Task: estimate the r2SCAN+rVV10 result for LaLuO3 perovskite ((001) epitaxial film at a biaxial misfit strain of +2%, P21/m phase) (remark: not checked against measurements).
Answer: mean bond length of La 2.492 Å, shortest bond of La 2.379 Å, effective coordination number of La 5.7, largest displacement of La from its ideal site 0.30 Å, mean bond length of Lu 2.205 Å and shortest bond of Lu 2.158 Å